First-principles data

Formula & Space group & Case & Theory & Remark & low-temperature effective formation energy at exact stoichiometry [eV] \\
\hline
Ni3Si & Pm-3m & vacant Si site (VSi) & PBEsol + dilute-defect thermodynamics & not checked against measurements; it's magnetic in only some functionals & 2.25 \\
NiSi & Pnma & antisite Ni on the Si sublattice (NiSi) & RPBE + dilute-defect thermodynamics & not checked against measurements & 1.54 \\
CuAl & C2/m & Cu on Al's site, the 4i Al site whose nearest neighbor is Cu at 2.50 Å, cell with β = 125° & PBEsol + dilute-defect thermodynamics & not checked against measurements & 0.99 \\
Al4Ca & I4/mmm & Ca vacancy & PBEsol + dilute-defect thermodynamics & not checked against measurements & 0.52 \\
Si2Ta & P6222 & native Si interstitial (Si_i) & r2SCAN + dilute-defect thermodynamics & not checked against measurements & 4.11 \\
OsAl & Pm-3m & Al vacancy & RPBE + dilute-defect thermodynamics & not checked against measurements & 3.19 \\
Al5W & P6322 & antisite Al on the W sublattice (AlW) & r2SCAN + dilute-defect thermodynamics & not checked against measurements & 1.55 \\
Si2W & I4/mmm & vacant Si site (VSi) & RPBE + dilute-defect thermodynamics & not checked against measurements; may not be converged with the cell's size & 1.75 \\
Al2Pt & Fm-3m & vacant Al site (VAl) & PBEsol + dilute-defect thermodynamics & not checked against measurements & 2.17 \\
Al3Pd2 & P-3m1 & antisite Pd on the Al sublattice (PdAl), crystallographic position 2d, occupied by Al in the ideal crystal & r2SCAN + dilute-defect thermodynamics & not checked against measurements & 2.36 \\
Al3Pt2 & P-3m1 & vacant Al site (VAl), Wyckoff position 1a of Al & PBEsol + dilute-defect thermodynamics & not checked against measurements & 1.86 \\
AlPt & P213 & native Pt interstitial (Pt_i) & PBEsol + dilute-defect thermodynamics & not checked against measurements & 4.30 \\
Al3Ni2 & P-3m1 & vacant Al site (VAl), crystallographic position 2d, occupied by Al in the ideal crystal & RPBE + dilute-defect thermodynamics & not checked against measurements & 2.61 \\
OsSi & Pm-3m & interstitial Si & RPBE + dilute-defect thermodynamics & not checked against measurements; a host atom left its site as it relaxed; may not be converged with the cell's size & 6.35 \\
Si2Ti & Cmcm & vacant Ti site (VTi) & PBEsol + dilute-defect thermodynamics & not checked against measurements & 1.03 \\
Al3Ta & I4/mmm & antisite Al on the Ta sublattice (AlTa), D0₂₂ phase & r2SCAN + dilute-defect thermodynamics & not checked against measurements & 2.44 \\
Al5Mo & R-3c & interstitial Al & r2SCAN + dilute-defect thermodynamics & not checked against measurements; a host atom left its site as it relaxed; may depend on the cell's size & 4.68 \\
AuAl2 & Fm-3m & Au vacancy & RPBE + dilute-defect thermodynamics & not checked against measurements & 1.87 \\
Rh2Si & Pnma & vacant Si site (VSi) & RPBE + dilute-defect thermodynamics & not checked against measurements & 1.42 \\
AlZr3 & Pm-3m & antisite Al on the Zr sublattice (AlZr) & RPBE + dilute-defect thermodynamics & not checked against measurements & 0.78 \\
CaSi & Cmcm & native Ca interstitial (Ca_i) & PBEsol + dilute-defect thermodynamics & not checked against measurements & 3.54 \\
Os2Al3 & I4/mmm & interstitial Al & PBEsol + dilute-defect thermodynamics & not checked against measurements; a host atom left its site as it relaxed & 5.26 \\
Al3Li & Pm-3m & Li on Al's site & RPBE + dilute-defect thermodynamics & not checked against measurements; defects are too plentiful for the dilute model & 0.23 \\
ZrSi & Cmcm & Si vacancy & PBEsol + dilute-defect thermodynamics & not checked against measurements & 2.43 \\